DFT results

MgAl$_2$TiO$_6$ (R3), P$_{\mathrm{O}}$ center (site 1 of 2), 1 in 24; HSE06; substitution energy 8.90 eV
Sn3Ge4Si5 (Pm), P substituting for Ge (next to 2 Ge and 2 Si), 1 in 8; LDA (remark: doubtful: it includes the strain energy of another functional's geometry); substitution energy 0.41 eV
Ba2Zn2AsSbF2 (P4mm), Ga substituting for Zn, 1 in 8; r2SCAN (remark: doubtful); substitution energy 0.37 eV
BaPdGe(001) (P2$_1$3), 10.1 Å film; HSE06; calculated band gap 0.00 eV